Calculations on substitutional Mn on the Al site at the (111) intrinsic stacking fault in aluminum monophosphide (F4̄3m) (in the q = -1 charge state) with r²SCAN yield a magnetic moment of Mn (on the site nearest the fault plane) of 4.32 μB and a magnetic moment of Mn (far from the fault) of 4.30 μB. With r²SCAN, we obtain for the Mn_Cu + H_i defect complex in copper (Fm3̄m) (cell with 108 lattice sites, defect–defect distance 4.01 Å, 1 bridging host atom, H 6-fold coordinated to Cu) a magnetic moment of Mn of 3.92 μB and a magnetic moment of H of 0.00 μB.